First-principles data

Task: estimate the r2SCAN meta-GGA result for HfZr2GeO8 (space group Cmm2) (on the lattice of HfTi2GeO8).
Answer: calculated band gap 3.46 eV

Q: What does OFR2 give for Ag₂In₂Se₃S (space group Pm, monoclinic) (+1% [010] uniaxial strain)?
A: The calculated band gap is 0.00 eV.

Task: estimate the HSE06+D3(BJ) result for Mo₂O₂BrCl₇ (space group P1, triclinic).
Answer: calculated band gap 1.93 eV

Q: What does HSE12s give for Sn₂GeSi (space group P3m1, trigonal) (+0.75% biaxial strain parallel to (11-20))?
A: The calculated band gap is 0.00 eV.